Computed values

Crystal & Space group & Case & Functional & Remark & Result \\
\hline
tetragonal Cu$_2$InGaS$_4$ & I$\bar{4}$ & - & PET-OMat-S (machine-learned potential) & without LO-TO splitting & highest phonon wavenumber at q = 0 (without LO–TO splitting) 323 cm⁻¹ \\
trigonal Ti$_6$O & P$\bar{3}$1m & -1% [11$\bar{2}$0] uniaxial strain & DFT (r2SCAN) & - & lowest zone-center optical phonon frequency (negative if imaginary) 153.0 cm⁻¹ \\